crystal & symmetry & case & theory & remark & result & lab value \\
\hline
orthorhombic HfGe3O8 & Pmmm, no. 47 & - & GGA-PBE & - & mass density 6.854 g cm⁻³; mean nearest-neighbour (NN) spacing 1.931 Å; a 2.993 Å; lattice constant b 6.484 Å; c-axis length 6.546 Å; mean distance between the hafnium site and the 6 closest atoms 2.040 Å & - \\
S & P3121 & - & DFT-LDA & - & mass density 2.507 g cm⁻³; mean nearest-neighbour (NN) spacing 2.081 Å; a 4.080 Å; c-axis length 4.421 Å; mean distance between the sulfur site and the 2 closest atoms 2.081 Å & S (S8 molecular solid, Fddd): density = 2.07 g/cm³ (298 K) \\
hexagonal intermetallic ZnPb & P-6m2, no. 187 & - & GGA-PBEsol & - & mass density 9.585 g cm⁻³; mean nearest-neighbour (NN) spacing 2.982 Å; a 3.547 Å; c-axis length 4.334 Å; mean distance between the zinc site and the 12 closest atoms 3.264 Å & - \\
K2TiWO6 & P4/mmm & - & r2SCAN meta-GGA & - & mass density 5.550 g cm⁻³; mean nearest-neighbour (NN) spacing 2.082 Å; a 3.909 Å; c-axis length 7.949 Å; mean distance between the potassium site and the 4 closest atoms 2.705 Å & - \\
cubic intermetallic TaNbCo4 & F-43m, no. 216 & ↑↓↑↓ spin stacking of (001) planes & GGA-PBEsol & - & mass density 11.58 g cm⁻³; mean nearest-neighbour (NN) spacing 2.478 Å & - \\
rhombohedral cadmium(II) chloride & R-3m, no. 166 & - & PBE+D3(BJ) & - & mass density 4.057 g cm⁻³; mean nearest-neighbour (NN) spacing 2.655 Å; a 3.858 Å; mean distance between the cadmium site and the 6 closest atoms 2.655 Å & density = 4.047 g/cm³ (298 K, specific gravity), a = 3.854 Å (CdCl2 type) \\
LuInSn & Imma & - & GGA-PBE & - & mass density 8.646 g cm⁻³; mean nearest-neighbour (NN) spacing 3.132 Å; a 5.825 Å; lattice constant b 6.228 Å; c-axis length 8.650 Å; mean distance between the indium site and the 8 closest atoms 3.113 Å & - \\
rhombohedral scandium ruthenium iron oxide ScRuFe2O6 & R3, no. 146 & - & GGA-PBE & doubtful & mass density 5.447 g cm⁻³; mean nearest-neighbour (NN) spacing 1.970 Å; a 5.115 Å; c-axis length 14.28 Å; mean distance between the scandium site and the 6 closest atoms 2.118 Å & - \\
cubic strontium iron tungstate & Fm-3m, no. 225 & - & GGA-PBEsol & - & mass density 6.877 g cm⁻³; mean nearest-neighbour (NN) spacing 2.109 Å; a 7.902 Å; mean distance between the iron site and the 6 closest atoms 2.026 Å & - \\
Al2PAs & Pmn21 & - & r2SCAN meta-GGA & - & mass density 3.061 g cm⁻³; mean nearest-neighbour (NN) spacing 2.392 Å; a 3.944 Å; lattice constant b 7.893 Å; c-axis length 5.571 Å; mean distance between the aluminum site and the 4 closest atoms 2.415 Å & - \\
Ge2Au2Te5 & P-3m1 & P-3m1 order with 0% unlike pairs & GGA-PBEsol & - & mass density 8.707 g cm⁻³; mean nearest-neighbour (NN) spacing 2.838 Å; a 4.101 Å; c-axis length 30.82 Å & - \\
cubic copper chromium aluminum telluride CuCr4AlTe8 & F-43m, no. 216 & -1.2% [110] uniaxial strain & GGA-PBE & - & mass density 5.979 g cm⁻³; mean nearest-neighbour (NN) spacing 2.658 Å; min. Cu–1NN distance 2.619 Å; largest Cu–ligand distance in the first coordination shell 2.619 Å; mean transverse strain ε_trans 0.387 % & - \\
cubic hafnium titanium selenide HfTi3Se8 & P-43m, no. 215 & - & r2SCAN meta-GGA & - & mass density 6.058 g cm⁻³; mean nearest-neighbour (NN) spacing 2.625 Å; a 6.394 Å; mean distance between the titanium site and the 8 closest atoms 2.752 Å & - \\
tetragonal cesium mercury selenide Cs2HgSe & P4/mmm, no. 123 & ordered, space group P4/mmm, 33% unlike pairs & GGA-PBEsol & - & mass density 5.862 g cm⁻³; mean nearest-neighbour (NN) spacing 3.593 Å & - \\
trigonal intermetallic RuNi2Co3 & P3m1, no. 156 & - & GGA-PBE & - & mass density 9.515 g cm⁻³; mean nearest-neighbour (NN) spacing 2.486 Å; a 2.562 Å; c-axis length 12.13 Å; mean distance between the nickel site and the 12 closest atoms 2.540 Å & - \\
cubic lutetium mercury sulfide Lu2HgS4 & Fd-3m, no. 227 & - & GGA-PBEsol & - & mass density 6.817 g cm⁻³; mean nearest-neighbour (NN) spacing 2.575 Å; a 10.98 Å; mean distance between the mercury site and the 4 closest atoms 2.545 Å & - \\
ScGe2NbO6 & Amm2 & - & GGA-PBE & - & mass density 4.486 g cm⁻³; mean nearest-neighbour (NN) spacing 1.928 Å; a 7.926 Å; lattice constant b 5.883 Å; c-axis length 6.020 Å; mean distance between the germanium site and the 3 closest atoms 2.049 Å & - \\
trigonal InAlPSb & P3m1, no. 156 & - & GGA-PBEsol & - & mass density 4.539 g cm⁻³; mean nearest-neighbour (NN) spacing 2.553 Å; a 4.203 Å; c-axis length 7.043 Å; mean distance between the aluminum site and the 4 closest atoms 2.542 Å & - \\
cubic intermetallic Ti2MoPt & Fm-3m, no. 225 & - & GGA-PBEsol & - & mass density 10.73 g cm⁻³; mean nearest-neighbour (NN) spacing 2.689 Å; a 6.210 Å; mean distance between the platinum site and the 8 closest atoms 2.689 Å & - \\
orthorhombic potassium silver iodide KAg2I3 & Cmcm, no. 63 & - & GGA-PBEsol & - & mass density 4.879 g cm⁻³; mean nearest-neighbour (NN) spacing 2.950 Å; a 10.81 Å; lattice constant b 14.11 Å; c-axis length 5.673 Å; mean distance between the potassium site and the 8 closest atoms 3.724 Å & - \\
trigonal tin platinum selenide SnPtSe4 & P3m1, no. 156 & - & r²SCAN+D3(BJ) & - & mass density 7.232 g cm⁻³; mean nearest-neighbour (NN) spacing 2.607 Å; a 3.761 Å; c-axis length 11.80 Å; mean distance between the selenium site and the 3 closest atoms 2.607 Å & - \\
trigonal Cd3O2S & P-3m1, no. 164 & - & GGA-PBEsol & - & mass density 7.349 g cm⁻³; mean nearest-neighbour (NN) spacing 2.437 Å; a 3.495 Å; c-axis length 8.573 Å; mean distance between the cadmium site and the 6 closest atoms 2.477 Å & - \\
trigonal InAl2Sb2As & P3m1, no. 156 & - & GGA-PBEsol & - & mass density 4.666 g cm⁻³; mean nearest-neighbour (NN) spacing 2.592 Å; a 4.346 Å; c-axis length 10.60 Å; mean distance between the antimony site and the 4 closest atoms 2.684 Å & - \\
tetragonal zinc tin oxide ZnSnO2 & P4mm, no. 99 & - & PBE+D3(BJ) & - & mass density 5.375 g cm⁻³; mean nearest-neighbour (NN) spacing 2.069 Å; a 3.872 Å; c-axis length 4.452 Å; mean distance between the zinc site and the 4 closest atoms 2.017 Å & - \\